Calculated properties

compound & space group & system & measured & functional & computed widest gap near the Fermi level [eV] & computed gap between filled and empty levels [eV] \\
\hline
galena (PbS) & Fm-3m & - & band gap 0.41 eV (cubic, 298 K) & r²SCAN+rVV10 & 0.518 & 0.518 \\
ZnSiN$_{2}$ & R3m & gallium at the silicon position, on 1 of 7 sublattice sites & - & SCAN & 1.248 & 0.000 \\
Zr$_{3}$Si$_{3}$N$_{8}$ & R3 & - & - & r2SCAN & 2.856 & 2.856 \\
α-quartz SiO$_{2}$ & - & neutral oxygen-site vacancy, supercell size: 27 atoms & undoped SiO2 (quartz, P3121): band gap 9.0 eV (approximate) & PBE0@PBE & 7.874 & 7.874 \\
ordered Sc$_{2}$Se$_{0.5}$S$_{2.5}$ & - & neutral sulfur-site vacancy (site 3 of 5) in a sheet, supercell size: 30 atoms & - & HSE06 & 1.978 & 0.282 \\
TlNa$_{4}$Cl$_{4}$Br & R$\bar{3}$m & neutral bromine-on-chlorine antisite defect (next to 3 Na and 3 Tl), supercell size: 30 atoms & - & LDA & 3.243 & 3.243 \\
ordered In$_{0.25}$Ga$_{0.5}$Al$_{0.25}$P & Cm & germanium at the gallium position (site 2 of 2), 25% Ge-doped & - & r2SCAN & 0.558 & 0.000 \\
LiZnP & F-43m & neutral Li-on-Zn antisite, 24-atom cell & undoped LiZnP (F-43m): band gap 2.04 eV (direct) & r2SCAN & 1.611 & 0.000 \\
ordered W$_{0.25}$Mo$_{0.75}$S$_{2}$ & P$\bar{6}$m2 & - & - & PBEsol0 & 2.018 & 2.018 \\
AlGa$_{2}$In$_{3}$P$_{6}$ & Cm & - & - & B3LYP & 2.284 & 2.284 \\
CsKF2 & P4/mmm & Tl substituting for Cs, 1 in 8 & - & HSE06@PBE & 5.932 & 5.932 \\
ordered Hf$_{0.5}$Zr$_{0.5}$Ge$_{0.5}$Sn$_{0.5}$O$_{4}$ & I$\bar{4}$ & aluminum at the tin position, on 1 of 4 sublattice sites & - & PBEsol & 3.482 & 0.000 \\